DFT (LDA) predicts that trigonal Fe3Ti2V (space group P-3m1) has a highest spin magnetic moment among all atomic sites of 0.287 μ_B.

DFT (LDA) gives a two-dimensional crystal of rhombohedral Br3Cr (thickness 1 layer) a highest spin magnetic moment among all atomic sites of 2.773 μ_B.

DFT-PBE predicts that tetragonal AlGeNi6 (space group P4/mmm) has a highest spin magnetic moment among all atomic sites of 0.191 μ_B.

PBE+U gives a two-dimensional crystal of BrCrO a highest spin magnetic moment among all atomic sites of 2.972 μ_B.

r2SCAN+rVV10 gives a neutral P vacancy defect in tetragonal AlPS2Se2 (space group P-4) (24-atom supercell) a highest spin magnetic moment among all atomic sites of 0.134 μ_B.

DFT-r2SCAN gives the (001) surface of HfVO4 (space group P21) (9.9 Å film) a highest spin magnetic moment among all atomic sites of 0.903 μ_B.

RPBE gives rhombohedral AlGa2O6Ti (space group R3) a highest spin magnetic moment among all atomic sites of 0.766 μ_B.

DFT-PBE gives a two-dimensional crystal of monoclinic Pt2Se6V (space group C2/m) (2 ML) a highest spin magnetic moment among all atomic sites of 1.540 μ_B.

DFT-PBEsol predicts that the (001) surface plane of wolframite NiO4W (4.9-Å-thick slab) has a highest spin magnetic moment among all atomic sites of 1.512 μ_B.

DFT (LDA) predicts that a two-dimensional crystal of monoclinic AlTe4V (space group P2/m) (thickness 1 layer) (remark: doubtful) has a highest spin magnetic moment among all atomic sites of 1.178 μ_B.

DFT-PBEsol gives orthorhombic CrO3Y (space group Pnma) (remark: not the ground state) a highest spin magnetic moment among all atomic sites of 2.319 μ_B. Measurements on it find an ordered moment of 3 μB (orthorhombic perovskite, for Cr, neutron diffraction).

DFT-PBE predicts that the (11-20) surface plane of rhombohedral CrNaSe2 (space group R-3m) (5.7-Å-thick slab) has a highest spin magnetic moment among all atomic sites of 3.172 μ_B.